Formula & Space group & System & Theory & Remark & Result & measured \\
\hline
ordered Cd$_{0.5}$Zn$_{0.5}$Te & P3m1 & - & HSE06 & - & theoretical direct band gap 1.700 eV & - \\
Sr$_{2}$ZrNbO$_{6}$ & P4/mmm & in the Sr$_{2}$TiNbO$_{6}$ lattice & PBE & - & mean density of states in a window of roughly ±0.2 eV centred on E$_{F}$ 0.199 states/eV per atom & - \\
WTa$_{3}$Si$_{2}$Ge$_{2}$ & Pm & - & r²SCAN & - & mean density of states in a window of roughly ±0.2 eV centred on E$_{F}$ 0.409 states/eV per atom & - \\
KLiSe & P4/nmm & [100] axis strained uniaxially by +1.6% & PBE & - & theoretical direct band gap 2.543 eV & - \\
ordered Sn$_{0.5}$Ge$_{2.5}$N$_{4}$ & Pm & (001) plane strained biaxially by -2.4% & PBEsol & - & strain energy 13.19 meV atom⁻¹; mean in-plane normal stress in the tension-positive convention -6.780 GPa & - \\
ordered Ge$_{0.25}$Si$_{0.75}$O$_{2}$ & Pmmm & - & GW (G0W0@PBE) & - & theoretical band gap 6.64 eV & - \\
AuAg9InBi & Pm & - & MACE-MPA-0 (machine-learned potential) & without LO-TO splitting & maximum zone-center phonon frequency (no LO-TO splitting) 128 cm⁻¹ & - \\
MnVNP & Cc & -0.8% biaxial strain in the (001) plane & rev-vdW-DF2 & doubtful: the average over energy may be far from the value at the Fermi level itself, and can even change the other way & mean density of states in a window of roughly ±0.4 eV centred on E$_{F}$ 0.777 states/eV per atom & - \\
RuIrGeSi & P4mm & -1% biaxial strain in the (001) plane & SevenNet-l3i5 (machine-learned potential) & - & atomic volume 13.8 Å³ per atom & - \\
SiC & P3m1 & - & PBE & - & lattice parameter a 3.093 Å; c-axis length 12.65 Å; crystal density 3.175 g/cm^3; average nearest-neighbour interatomic distance 1.894 Å; shortest Si–neighbor distance in the first coordination shell 1.893 Å; maximum distance from Si to its first-shell neighbors 1.903 Å & SiC (hexagonal, P63mc): density 3.2 g/cm³ (300 K) \\
CuHfN2 & P3m1 & -1.5% uniaxial strain along [0001] & LDA & - & mean density of states in a window of roughly ±0.2 eV centred on E$_{F}$ 0.823 states/eV per atom; average electron speed at the Fermi level 2.665 10⁵ m/s; strain energy 2.823 meV atom⁻¹ & - \\
InAlSb2 & R3m & +1.5% biaxial strain in the (0001) plane & PW91 & - & atomic volume 33.5 Å³ per atom & - \\
Ni$_{5}$Pd$_{3}$ & I4/mmm & - & EAM (force field) & - & atomic volume 12.6 Å³ per atom & - \\
GaSc3O6 & R-3 & at 12 GPa & PBE & - & lowest Γ-point phonon frequency excluding acoustic modes (imaginary reported as negative) 180.2 cm⁻¹; mean electronic dielectric constant ε$_{∞}$ 4.536; directionally averaged long-wavelength refractive index 2.130; birefringence n$_{∥}$ − n$_{⊥}$ relative to the optic axis -0.120 & - \\
Fe2CoNi & P4/mmm & +1% biaxial strain in the (100) plane & PET-OMat-S (machine-learned potential) & - & strain energy -0.036 meV atom⁻¹; mean in-plane normal stress in the tension-positive convention -0.067 GPa & - \\
Li2GaAlO4 & C2/m & - & SevenNet-l3i5 (machine-learned potential) & without LO-TO splitting & maximum zone-center phonon frequency (no LO-TO splitting) 602 cm⁻¹ & - \\
Lu2RuFeSi2 & P-4m2 & - & PBEsol & - & crystal density 9.115 g/cm^3; average nearest-neighbour interatomic distance 2.524 Å; lattice parameter a 4.047 Å; c-axis length 6.263 Å; ⟨d⟩ from the Lu site to its 10 NNs 2.946 Å & - \\
titanium mononitride & - & in the ZrN lattice & LDA & without LO-TO splitting & maximum zone-center phonon frequency (no LO-TO splitting) 272 cm⁻¹ & - \\
MnFe$_{3}$Ni$_{3}$Co & Pmm2 & at 3 GPa & WC & - & total magnetic moment per atom 1.74 μB per atom & - \\
Ca$_{2}$Cr$_{2}$O$_{5}$ & Pbam & - & r²SCAN & not the ground state & maximum distance from O to its first-shell neighbors 1.965 Å & - \\
rutile-type zinc difluoride & - & [001] axis strained uniaxially by +1.5% & PBE & - & theoretical direct band gap 3.470 eV & unstrained ZnF2 (P42/mnm): band gap 7.0 eV \\
AlNbRu$_{6}$ & P4/mmm & (001) plane strained biaxially by +1.2% & r²SCAN & - & lattice parameter a 3.906 Å; c-axis length 7.474 Å; crystal density 10.58 g/cm^3; average nearest-neighbour interatomic distance 2.683 Å; shortest Nb–neighbor distance in the first coordination shell 2.743 Å; maximum distance from Nb to its first-shell neighbors 2.762 Å & - \\
Ba$_{2}$HfZrO$_{6}$ & P4/mmm & [001] axis strained uniaxially by +0.75% & PBE & - & atomic volume 15.1 Å³ per atom & - \\
WVO$_{4}$ & Cmmm & [010] axis strained uniaxially by +0.5% & PBE & - & mean density of states in a window of roughly ±0.2 eV centred on E$_{F}$ 0.438 states/eV per atom; spin polarization near E$_{F}$ 59.06 %; largest atomic spin magnetic moment 1.680 μB; strain energy 0.250 meV atom⁻¹; applied uniaxial stress (σ > 0 for tension) 1.904 GPa & - \\